First-principles data

r²SCAN gives H interstitial in 5:1:6 (In:Ga:Zn) amorphous In-Ga-Zn oxide (charge -1, as a hydroxyl whose O is bonded to Zn at 2.15 Å, Zn at 2.20 Å, In at 2.25 Å, In at 2.61 Å, with the next O 1.63 Å from H) (remark: a learned potential made the glass; this method's wavenumbers just missed their lab check) a harmonic O-H stretching frequency of 3066 cm^-1, a R_O-H of 0.998 Å and a Bader charge on H of 0.60 e.
r²SCAN gives interstitial H in non-crystalline InGaZnO₄ (charge +1, as a hydroxyl whose O is bonded to Ga at 1.87 Å, In at 2.33 Å, with the next O 1.91 Å from H) (remark: a learned potential made the glass; this method's wavenumbers just missed their lab check) a harmonic O-H stretching frequency of 3445 cm^-1, a R_O-H of 0.981 Å and a Bader charge on H of 0.62 e.
r²SCAN gives H interstitial in 4:2:3 (In:Ga:Zn) amorphous In-Ga-Zn oxide (charge -1, as a hydroxyl whose O is bonded to In at 2.14 Å, In at 2.22 Å, with the next O 2.12 Å from H) (remark: a learned potential made the glass; this method's wavenumbers just missed their lab check) a harmonic O-H stretching frequency of 3598 cm^-1, a R_O-H of 0.974 Å and a Bader charge on H of 0.60 e.
r²SCAN gives interstitial H in amorphous In-Ga-Zn oxide (In:Ga:Zn = 1:1:4) (charge +1, as a hydroxyl whose O is bonded to Ga at 1.99 Å, Zn at 2.01 Å, Zn at 2.18 Å, with the next O 1.88 Å from H) (remark: a learned potential made the glass; this method's wavenumbers just missed their lab check) a harmonic O-H stretching frequency of 3431 cm^-1, a R_O-H of 0.979 Å and a Bader charge on H of 0.60 e.
r²SCAN predicts that hydrogen interstitial defect in a-Ga-Zn-O, Ga/Zn = 1/2 (charge -1, as a hydroxyl whose O is bonded to Ga at 1.84 Å, Ga at 1.88 Å, with the next O 1.73 Å from H) (remark: a learned potential made the glass; this method's wavenumbers just missed their lab check) has a harmonic O-H stretching frequency of 3134 cm^-1, a R_O-H of 0.996 Å and a Bader charge on H of 0.66 e.
r²SCAN predicts that interstitial H in non-crystalline Ga₂O₃ (charge -1, as a hydroxyl whose O is bonded to Ga at 1.94 Å, with the next O 2.0 Å from H) (remark: a learned potential made the glass; this method's wavenumbers just missed their lab check) has a harmonic O-H stretching frequency of 3620 cm^-1, a R_O-H of 0.971 Å and a Bader charge on H of 0.59 e.
r²SCAN gives H interstitial in 1:3:2 (In:Ga:Zn) amorphous In-Ga-Zn oxide (charge +1, as a hydroxyl whose O is bonded to Zn at 2.08 Å, In at 2.27 Å, In at 2.32 Å, with the next O 2.12 Å from H) (remark: a learned potential made the glass; this method's wavenumbers just missed their lab check) a harmonic O-H stretching frequency of 3654 cm^-1, a R_O-H of 0.971 Å and a Bader charge on H of 0.57 e.
r²SCAN gives H interstitial in 1:4:1 (In:Ga:Zn) amorphous In-Ga-Zn oxide (charge -1, as a hydroxyl whose O is bonded to Ga at 1.88 Å, In at 2.10 Å, with the next O 1.91 Å from H) (remark: a learned potential made the glass; this method's wavenumbers just missed their lab check) a harmonic O-H stretching frequency of 3522 cm^-1, a R_O-H of 0.974 Å and a Bader charge on H of 0.63 e.
r²SCAN predicts that hydrogen interstitial defect in a-In-W-O, In/W = 14/1 (charge -1, as a hydroxyl whose O is bonded to In at 2.19 Å, In at 2.36 Å, In at 2.38 Å, with the next O 2.3 Å from H) (remark: a learned potential made the glass; this method's wavenumbers just missed their lab check) has a harmonic O-H stretching frequency of 3691 cm^-1, a R_O-H of 0.968 Å and a Bader charge on H of 0.57 e.
r²SCAN gives H interstitial in 2:1:1 (In:Ga:Zn) amorphous In-Ga-Zn oxide (charge -1, as a hydroxyl whose O is bonded to Ga at 1.84 Å, In at 2.12 Å, with the next O 1.49 Å from H) (remark: a learned potential made the glass; this method's wavenumbers just missed their lab check) a harmonic O-H stretching frequency of 2653 cm^-1, a R_O-H of 1.018 Å and a Bader charge on H of 0.64 e.
r²SCAN predicts that interstitial H in amorphous In-Ga-Zn oxide (In:Ga:Zn = 5:1:3) (charge -1, as a hydroxyl whose O is bonded to Zn at 2.15 Å, In at 2.22 Å, Zn at 2.33 Å, with the next O 2.28 Å from H) (remark: a learned potential made the glass; this method's wavenumbers just missed their lab check) has a harmonic O-H stretching frequency of 3683 cm^-1, a R_O-H of 0.968 Å and a Bader charge on H of 0.57 e.
r²SCAN predicts that H interstitial in 1:1:2 (In:Ga:Zn) amorphous In-Ga-Zn oxide (charge -1, as a hydroxyl whose O is bonded to Ga at 1.85 Å, Zn at 1.97 Å, with the next O 1.65 Å from H) (remark: a learned potential made the glass; this method's wavenumbers just missed their lab check) has a harmonic O-H stretching frequency of 3091 cm^-1, a R_O-H of 0.996 Å and a Bader charge on H of 0.62 e.